{"compound": "the aqueous conversion of [Ce(OH)2(H2O)5]⁺ (distorted capped trigonal prismatic, doublet) to [Ce(OH)2(H2O)3]⁺ (square pyramidal, doublet)", "system": "balanced by liquid water", "method": "r²SCAN-D4/SMD//B3LYP-D4 with no outer waters", "remark": "not checked against measurements; Ce's f orbital was held fixed, which can move it by several kJ/mol", "standard Gibbs energy change at 25 °C [kJ/mol]": 2.7}
{"compound": "aqueous conversion of [Bi(C2H5O7P2)(OH)(H2O)4]⁻ (capped trigonal prismatic, singlet, ligand bound by 2 phosphoryl O, protonated at alcohol O and phosphoryl O) to [Bi(C2H4O7P2)(H2O)2]⁻ (square pyramidal, singlet, ligand bound by 1 alcohol O and 2 phosphoryl O, protonated at phosphoryl O)", "system": "balanced by liquid water; ligand, in any protonation state: 1-hydroxyethane-1,1-diphosphonate", "method": "ωB97M-V/SMD//B3LYP-D4 with 12 explicit outer waters and a learned potential's vibrations", "remark": "not checked against measurements; unsure by about 10 kJ/mol", "standard Gibbs energy change at 25 °C [kJ/mol]": 19.0}
{"compound": "aqueous conversion of [Ni(C2H3O2)(OH)(H2O)4] (octahedral, triplet, ligand bound by 1 carboxyl O) to [Ni(C2H3O2)(OH)(H2O)3] (octahedral, triplet, ligand bound by 2 carboxyl O)", "system": "balanced by liquid water; ligand, in any protonation state: acetate", "method": "r²SCAN-D4/SMD//B3LYP-D4 with no outer waters", "remark": "not checked against measurements", "standard Gibbs energy change at 25 °C [kJ/mol]": -0.3}
{"compound": "aqueous conversion of [Ga(C2H2O2S)(H2O)4]⁺ (octahedral, singlet, ligand bound by 1 carboxyl O and 1 thiol S) to [Ga(C2H3O2S)(OH)(H2O)2]⁺ (trigonal bipyramidal, singlet, ligand bound by 1 carboxyl O and 1 thiol S, protonated at carboxyl O)", "system": "balanced by liquid water; ligand, in any protonation state: thioglycolate", "method": "LC-ωPBE-D3(BJ)/SMD//B3LYP-D4 with no outer waters", "remark": "not checked against measurements", "standard Gibbs energy change at 25 °C [kJ/mol]": 3.9}
{"compound": "aqueous conversion of [In(C2H7NO)2(H2O)2]³⁺ (distorted octahedral, singlet, ligand bound by 2 alcohol OH and 2 amine N, protonated at coordinated alcohol O ×2) to [In(C2H7NO)2(H2O)4]³⁺ (pentagonal bipyramidal, singlet, ligand bound by 1 alcohol OH and 2 amine N, protonated at alcohol O and coordinated alcohol O)", "system": "balanced by liquid water; ligand, in any protonation state: ethanolamine", "method": "LC-ωPBE-D3(BJ)/SMD//B3LYP-D4 with no outer waters", "remark": "not checked against measurements", "standard Gibbs energy change at 25 °C [kJ/mol]": 36.8}
{"compound": "aqueous conversion of [Au(C2O4)(H2O)]⁻ (linear, singlet, ligand bound by 1 carboxyl O) to [Au(C2HO4)(OH)]⁻ (linear, singlet, ligand bound by 1 carboxyl O, protonated at carboxyl O)", "system": "balanced by liquid water; ligand, in any protonation state: oxalate", "method": "r²SCAN-D4/SMD//B3LYP-D4 with no outer waters", "remark": "not checked against measurements", "standard Gibbs energy change at 25 °C [kJ/mol]": -3.0}
{"compound": "aqueous conversion of [Si(C6H6O7)(OH)2(H2O)] (trigonal bipyramidal, singlet, ligand bound by 1 alcohol O and 1 carboxyl O, protonated at carboxyl O ×2) to [Si(C6H6O7)(OH)2] (tetrahedral, singlet, ligand bound by 1 alcohol O and 1 carboxyl O, protonated at carboxyl O ×2)", "system": "balanced by liquid water; ligand, in any protonation state: citrate", "method": "ωB97M-V/SMD//B3LYP-D4 with no outer waters", "remark": "not checked against measurements", "standard Gibbs energy change at 25 °C [kJ/mol]": -19.8}
{"compound": "aqueous conversion of [NbO(C2H3O2)(OH)2(H2O)] (distorted octahedral, singlet, ligand bound by 2 carboxyl O) to [NbO(C2H3O2)(OH)2] (square pyramidal, singlet, ligand bound by 2 carboxyl O)", "system": "balanced by liquid water; ligand, in any protonation state: acetate", "method": "PBE0-D3(BJ)/SMD//B3LYP-D4 with no outer waters", "remark": "not checked against measurements", "standard Gibbs energy change at 25 °C [kJ/mol]": 5.2}
{"compound": "the aqueous conversion of [Al(C2H6O7P2)(H2O)5]⁺ (octahedral, singlet, ligand bound by 1 phosphoryl O, protonated at alcohol O and phosphoryl O ×2) to [Al(C2H6O7P2)(H2O)4]⁺ (octahedral, singlet, ligand bound by 2 phosphoryl O, protonated at alcohol O and phosphoryl O ×2)", "system": "balanced by liquid water; ligand, in any protonation state: 1-hydroxyethane-1,1-diphosphonate", "method": "LC-ωPBE-D3(BJ)/SMD//B3LYP-D4 with no outer waters", "remark": "not checked against measurements", "standard Gibbs energy change at 25 °C [kJ/mol]": -17.8}
{"compound": "the aqueous conversion of [CdF(OH)(H2O)3] (trigonal bipyramidal, singlet) to [CdF(OH)(H2O)4] (trigonal prismatic, singlet)", "system": "balanced by liquid water", "method": "ωB97M-V/SMD//B3LYP-D4 with 12 explicit outer waters and a learned potential's vibrations", "remark": "not checked against measurements; unsure by about 10 kJ/mol", "standard Gibbs energy change at 25 °C [kJ/mol]": 14.0}
{"compound": "aqueous conversion of [Ca(H2O)9]²⁺ (tricapped trigonal prismatic, singlet) to [Ca(H2O)8]²⁺ (square antiprismatic, singlet)", "system": "atom balance closed with H2O(liq)", "method": "r²SCAN-D4/SMD//B3LYP-D4 with no outer waters", "remark": "not checked against measurements", "standard Gibbs energy change at 25 °C [kJ/mol]": -16.7}
{"compound": "aqueous conversion of [ReO2(O2)(OH)(H2O)] (roughly octahedral, singlet, ligand bound by 2 O) to [ReO3(HO2)] (tetrahedral, singlet, ligand bound by 1 O, protonated at O)", "system": "balanced by liquid water; ligand, in any protonation state: peroxide", "method": "LC-ωPBE-D3(BJ)/SMD//B3LYP-D4 with no outer waters", "remark": "not checked against measurements", "standard Gibbs energy change at 25 °C [kJ/mol]": -7.6}
{"compound": "aqueous conversion of [In(C3H4N2)(OH)(H2O)4]²⁺ (octahedral, singlet, ligand bound by 1 ring N, protonated at ring N) to [In(C3H4N2)(OH)(H2O)5]²⁺ (pentagonal bipyramidal, singlet, ligand bound by 1 ring N, protonated at ring N)", "system": "balanced by liquid water; ligand, in any protonation state: pyrazole", "method": "PBE0-D3(BJ)/SMD//B3LYP-D4 with no outer waters", "remark": "not checked against measurements", "standard Gibbs energy change at 25 °C [kJ/mol]": 21.6}
{"compound": "the aqueous conversion of [Fe(CN)3(H2O)3]⁻ (octahedral, quintet, ligand bound by 3 C) to [Fe(CN)3(H2O)2]⁻ (trigonal bipyramidal, quintet, ligand bound by 3 C)", "system": "balanced by liquid water; ligand, in any protonation state: cyanide", "method": "ωB97M-V/SMD//B3LYP-D4 with 12 explicit outer waters and a learned potential's vibrations", "remark": "not checked against measurements; unsure by about 10 kJ/mol; a species may have a lower form", "standard Gibbs energy change at 25 °C [kJ/mol]": 23.0}
{"compound": "aqueous conversion of [Cu(NO3)(H2O)5]⁺ (octahedral, doublet, ligand bound by 1 O) to [Cu(NO3)(H2O)3]⁺ (square pyramidal, doublet, ligand bound by 2 O)", "system": "balanced by liquid water; ligand, in any protonation state: nitrate", "method": "r²SCAN-D4/SMD//B3LYP-D4 with no outer waters", "remark": "not checked against measurements", "standard Gibbs energy change at 25 °C [kJ/mol]": 6.3}
{"compound": "aqueous conversion of [Cu(CHO2)(H2O)5]⁺ (octahedral, doublet, ligand bound by 1 carboxyl O) to [Cu(CHO2)(H2O)4]⁺ (square pyramidal, doublet, ligand bound by 1 carboxyl O)", "system": "balanced by liquid water; ligand, in any protonation state: formate", "method": "PBE0-D3(BJ)/SMD//B3LYP-D4 with no outer waters", "remark": "not checked against measurements", "standard Gibbs energy change at 25 °C [kJ/mol]": -3.3}
{"compound": "aqueous conversion of [Zn(C2H6O2)(H2O)4]²⁺ (octahedral, singlet, ligand bound by 2 alcohol OH, protonated at coordinated alcohol O ×2) to [Zn(C2H6O2)(H2O)5]²⁺ (octahedral, singlet, ligand bound by 1 alcohol OH, protonated at alcohol O and coordinated alcohol O)", "system": "balanced by liquid water; ligand, in any protonation state: ethylene glycol", "method": "r²SCAN-D4/SMD//B3LYP-D4 with no outer waters", "remark": "not checked against measurements", "standard Gibbs energy change at 25 °C [kJ/mol]": 10.5}
{"compound": "the aqueous conversion of [Cr(C2H4O7P2)(H2O)4]⁻ (octahedral, quartet, ligand bound by 2 phosphoryl O, protonated at alcohol O) to [Cr(C2H4O7P2)(H2O)3]⁻ (octahedral, quartet, ligand bound by 1 alcohol O and 2 phosphoryl O, protonated at phosphoryl O)", "system": "balanced by liquid water; ligand, in any protonation state: 1-hydroxyethane-1,1-diphosphonate", "method": "PBE0-D3(BJ)/SMD//B3LYP-D4 with no outer waters", "remark": "not checked against measurements", "standard Gibbs energy change at 25 °C [kJ/mol]": 3.9}
{"compound": "aqueous conversion of [Zn(C4H4O6)(H2O)5] (octahedral, singlet, ligand bound by 1 carboxyl O, protonated at alcohol O ×2) to [Zn(C4H4O6)(H2O)3] (octahedral, singlet, ligand bound by 1 alcohol OH and 2 carboxyl O, protonated at alcohol O and coordinated alcohol O)", "system": "balanced by liquid water; ligand, in any protonation state: L-tartrate", "method": "r²SCAN-D4/SMD//B3LYP-D4 with no outer waters", "remark": "not checked against measurements", "standard Gibbs energy change at 25 °C [kJ/mol]": 2.0}
{"compound": "[NbOF2(OH)(H2O)2](aq) (distorted O_h, singlet) → [NbOF2(OH)(H2O)](aq) (TBP, singlet)", "system": "atom balance closed with H2O(liq)", "method": "PBE0-D3(BJ)/SMD//B3LYP-D4 with no outer waters", "remark": "not checked against measurements", "standard Gibbs energy change at 25 °C [kJ/mol]": 10.9}
{"compound": "aqueous conversion of [LaF(OH)(H2O)6]⁺ (distorted dodecahedral, singlet) to [LaF(OH)(H2O)2]⁺ (tetrahedral, singlet)", "system": "atom balance closed with H2O(liq)", "method": "LC-ωPBE-D3(BJ)/SMD//B3LYP-D4 with no outer waters", "remark": "not checked against measurements", "standard Gibbs energy change at 25 °C [kJ/mol]": -18.8}
{"compound": "aqueous conversion of [Ni(C3H2O4)2(H2O)2]²⁻ (octahedral, triplet, ligand bound by 4 carboxyl O) to [Ni(C3H2O4)2]²⁻ (square planar, singlet, ligand bound by 4 carboxyl O)", "system": "balanced by liquid water; ligand, in any protonation state: malonate", "method": "LC-ωPBE-D3(BJ)/SMD//B3LYP-D4 with no outer waters", "remark": "not checked against measurements", "standard Gibbs energy change at 25 °C [kJ/mol]": 38.9}
{"compound": "aqueous conversion of [WO2(C2H4NO2)(OH)2]⁻ (distorted octahedral, singlet, ligand bound by 1 amine N and 1 carboxyl O) to [WO3(C2H4NO2)]⁻ (trigonal bipyramidal, singlet, ligand bound by 1 amine N and 1 carboxyl O)", "system": "balanced by liquid water; ligand, in any protonation state: glycinate", "method": "LC-ωPBE-D3(BJ)/SMD//B3LYP-D4 with no outer waters", "remark": "not checked against measurements", "standard Gibbs energy change at 25 °C [kJ/mol]": 18.8}
{"compound": "the aqueous conversion of [Hf(HPO4)(H2O)6]²⁺ (dodecahedral, singlet, ligand bound by 2 phosphoryl O, protonated at phosphoryl O) to [Hf(H2PO4)(OH)(H2O)5]²⁺ (pentagonal bipyramidal, singlet, ligand bound by 1 phosphoryl O, protonated at phosphoryl O ×2)", "system": "balanced by liquid water; ligand, in any protonation state: phosphate", "method": "ωB97M-V/SMD//B3LYP-D4 with no outer waters", "remark": "not checked against measurements", "standard Gibbs energy change at 25 °C [kJ/mol]": 1.0}
{"compound": "the aqueous conversion of [TeO(OH)2(H2O)] (seesaw, singlet) to [TeO(OH)2] (trigonal pyramidal, singlet)", "system": "balanced by liquid water", "method": "PBE0-D3(BJ)/SMD//B3LYP-D4 with no outer waters", "remark": "not checked against measurements", "standard Gibbs energy change at 25 °C [kJ/mol]": -7.2}
{"compound": "aqueous conversion of [Cu(C4H4O5)(H2O)5] (octahedral, doublet, ligand bound by 1 carboxyl O, protonated at alcohol O) to [Cu(C4H4O5)(H2O)2] (square pyramidal, doublet, ligand bound by 1 alcohol OH and 2 carboxyl O, protonated at coordinated alcohol O)", "system": "balanced by liquid water; ligand, in any protonation state: L-malate", "method": "ωB97M-V/SMD//B3LYP-D4 with no outer waters", "remark": "not checked against measurements", "standard Gibbs energy change at 25 °C [kJ/mol]": -14.1}
{"compound": "aqueous conversion of [Cu(C2F3O2)(H2O)5]⁺ (octahedral, doublet, ligand bound by 1 carboxyl O) to [Cu(C2F3O2)(H2O)3]⁺ (square planar, doublet, ligand bound by 1 carboxyl O)", "system": "balanced by liquid water; ligand, in any protonation state: trifluoroacetate", "method": "PBE0-D3(BJ)/SMD//B3LYP-D4 with no outer waters", "remark": "not checked against measurements", "standard Gibbs energy change at 25 °C [kJ/mol]": 15.3}
{"compound": "the aqueous conversion of [Ru(NH3)(H2O)5]⁴⁺ (octahedral, triplet) to [Ru(NH3)(H2O)6]⁴⁺ (capped octahedral, singlet)", "system": "balanced by liquid water", "method": "ωB97M-V/SMD//B3LYP-D4 with no outer waters", "remark": "not checked against measurements", "standard Gibbs energy change at 25 °C [kJ/mol]": 31.5}
{"compound": "aqueous conversion of [MoO2(C2H2O4)(C2O4)(OH)]⁻ (distorted octahedral, singlet, ligand bound by 3 carboxyl O, protonated at carboxyl O ×2) to [MoO2(C2HO4)(C2O4)(H2O)]⁻ (octahedral, singlet, ligand bound by 3 carboxyl O, protonated at carboxyl O)", "system": "balanced by liquid water; ligand, in any protonation state: oxalate", "method": "LC-ωPBE-D3(BJ)/SMD//B3LYP-D4 with no outer waters", "remark": "not checked against measurements", "standard Gibbs energy change at 25 °C [kJ/mol]": 6.3}
{"compound": "aqueous conversion of [InF(OH)(H2O)4]⁺ (octahedral, singlet) to [InF(OH)(H2O)5]⁺ (pentagonal bipyramidal, singlet)", "system": "atom balance closed with H2O(liq)", "method": "r²SCAN-D4/SMD//B3LYP-D4 with no outer waters", "remark": "not checked against measurements", "standard Gibbs energy change at 25 °C [kJ/mol]": 10.0}
{"compound": "the aqueous conversion of [LaCl2(H2O)7]⁺ (capped square antiprismatic, singlet) to [LaCl2(H2O)6]⁺ (dodecahedral, singlet)", "system": "balanced by liquid water", "method": "r²SCAN-D4/SMD//B3LYP-D4 with no outer waters", "remark": "not checked against measurements", "standard Gibbs energy change at 25 °C [kJ/mol]": 1.1}
{"compound": "aqueous conversion of [Au(C2H5NO2)(OH)(H2O)2]²⁺ (square planar, singlet, ligand bound by 1 amine N, protonated at carboxyl O) to [Au(C2H5NO2)(OH)(H2O)]²⁺ (square planar, singlet, ligand bound by 1 amine N and 1 carboxyl O, protonated at carboxyl O)", "system": "balanced by liquid water; ligand, in any protonation state: glycinate", "method": "r²SCAN-D4/SMD//B3LYP-D4 with no outer waters", "remark": "not checked against measurements", "standard Gibbs energy change at 25 °C [kJ/mol]": 1.4}